Computed values

At the r2SCAN level, La4NiIn (C2/c) shows a mean atoms-in-molecules (AIM) charge on La of 0.76 e, a mean atoms-in-molecules (AIM) charge on Ni of -1.37 e and a mean atoms-in-molecules (AIM) charge on In of -1.65 e.
At the r²SCAN+rVV10 level, Hg2Sb3I (C2/c) shows a mean atoms-in-molecules (AIM) charge on Hg of 0.03 e, a mean atoms-in-molecules (AIM) charge on Sb of 0.15 e and a mean atoms-in-molecules (AIM) charge on I of -0.52 e.
According to r²SCAN+rVV10, C7H14NNaO9P2 (P-1) has a mean atoms-in-molecules (AIM) charge on Na of 0.89 e, a mean atoms-in-molecules (AIM) charge on C of 0.06 e, a mean atoms-in-molecules (AIM) charge on P of 3.62 e, a mean atoms-in-molecules (AIM) charge on O of -1.43 e, a mean atoms-in-molecules (AIM) charge on N of -1.40 e and a mean atoms-in-molecules (AIM) charge on H of 0.41 e.
According to r2SCAN, Zn3SeS2 (Cc) has a mean atoms-in-molecules (AIM) charge on Zn of 0.92 e, a mean atoms-in-molecules (AIM) charge on Se of -0.84 e and a mean atoms-in-molecules (AIM) charge on S of -0.96 e.
According to r2SCAN, Nb2NiSe4 (C2/m) has a mean atoms-in-molecules (AIM) charge on Ni of 0.60 e, a mean atoms-in-molecules (AIM) charge on Nb of 1.37 e and a mean atoms-in-molecules (AIM) charge on Se of -0.83 e.
At the r2SCAN level, Ga3Ge (I4/mmm) shows a mean atoms-in-molecules (AIM) charge on Ga of 0.08 e and a mean atoms-in-molecules (AIM) charge on Ge of -0.24 e.
According to r2SCAN, BaPt2S3 (P4_12_12) has a mean atoms-in-molecules (AIM) charge on Ba of 1.51 e, a mean atoms-in-molecules (AIM) charge on Pt of 0.16 e and a mean atoms-in-molecules (AIM) charge on S of -0.61 e.
According to r2SCAN, LiPdGa2 (Fm-3m) has a mean atoms-in-molecules (AIM) charge on Li of 0.85 e, a mean atoms-in-molecules (AIM) charge on Pd of -1.03 e and a mean atoms-in-molecules (AIM) charge on Ga of 0.09 e.